Computed values

Nb₂HgPb₃O₉ (Cm) / r2SCAN / formation energy per atom -1.94 eV/atom
Cd2Si2As3P (C2), interstitial Cu / the study of a defect (r2SCAN, against HSE06's band edges) / defect formation energy (DFE) with EF at the center of the band gap, under defect-favoring growth conditions 1.32 eV / interstitial formation energy at mid-gap (elemental reference) 1.28 eV
Ca7MnSn4Se16 (C2/m) / HSEsol (remark: the magnetic order is undecided) / maximum local magnetic moment 4.54 Bohr magnetons / μ0M 0.08 T / magnetic energy difference ΔE = E_other − EFM (lowest-energy other order) -1 meV per magnetic atom
beta-arsenic telluride / r2SCAN+D4 / density 6.20 g/cc; vs measured: As2Te3 (monoclinic, C2/m): density = 6 g/cm³ (single crystal, 293 K)
K₃Ta₃O₁₂B₂ (P6̄2m) / HSE06 / magnetic moment per atom 0.00 μB per atom
bixbyite indium oxide (Ia3̄), hydrogen interstitial (Hᵢ) / a hydrogen-like model (on r2SCAN's band mass) (remark: a hydrogen-like estimate) / distance of the deepest charge transition level from the closer band edge, calculated with DD-RSH-CAM 0.03 eV / depth of the hydrogen interstitial donor level below the conduction band edge, from DD-RSH-CAM 0.03 eV
Y12Ni6Sb (Im-3) / r2SCAN / formation energy per atom -0.41 eV/atom
AuCu3-type Al₃Pu / r2SCAN / formation energy per atom -0.36 eV/atom; vs measured: Al3Pu (phase not stated): formation enthalpy = -180.8 kJ/mol
RbBi4Se7 (C2/m), (100) surface / r2SCAN (remark: may be polar) / surface energy σ 0.33 J/m^2
Sn₆Fe₆Zr (P6/mmm), (0001) surface plane / RPBE / oxygen adsorption energy calculated with the RPBE functional 0.26 eV / RPBE Ead(CO) -0.89 eV / O adsorption energy minus CO adsorption energy (RPBE) 1.15 eV
Mn₃NiO₈ (R3̄m) / r2SCAN+U+rVV10 / formation energy per atom -1.48 eV/atom
Heusler CuAuZn2 (Fm-3m) / r2SCAN / formation energy per atom -0.16 eV/atom
Sn₆HgLu₃ (Cmmm) / r2SCAN+rVV10 / calculated bandgap energy 0.00 eV
RbIn (R-3m) / r2SCAN+rVV10 / bulk modulus K 6 GPa
Os₂Ho (P6₃/mmc), (202̄3) surface plane / r2SCAN / surface energy σ 2.43 J/m^2
TiSi₂O₆ (C2/c) / r2SCAN+rVV10 / formation energy per atom -3.14 eV/atom
ZnRb₂Te₂ (Ibam) / HSE06 / calculated minimum direct band gap 2.89 eV / calculated band gap with SOC 2.66 eV
AsTe16Se7O56 (Cm) / HSE06+D3 / magnetic moment per atom 0.00 μB per atom
Mg15Hf48GeN16 (Fmm2) / r2SCAN / formation energy per atom -0.76 eV/atom
Zn₁₆Tl₁₅Li₁₆KS₃₂ (P1) / r2SCAN / density 5.29 g/cc / energy above the convex hull of competing phases 33 meV atom⁻¹ / crystal binding energy relative to isolated atoms 3.16 eV/atom
W5Si3 (I4/mcm), (112) surface / r2SCAN / work function 4.40 eV
ordered Ge₀.₄₃₇₅Si₀.₅₆₂₅ (P1) / r2SCAN / density 3.73 g/cc / energy above the convex hull of competing phases 8 meV atom⁻¹ / crystal binding energy relative to isolated atoms 4.32 eV/atom
calcium zirconium borate (CaZr(BO₃)₂) (R3̄) / r2SCAN+rVV10 / shear modulus G 60 GPa / Young's modulus 155 GPa
In₂HgEr (P4/mmm) / r2SCAN+rVV10 / mean atomic volume 23.0 Å³ per atom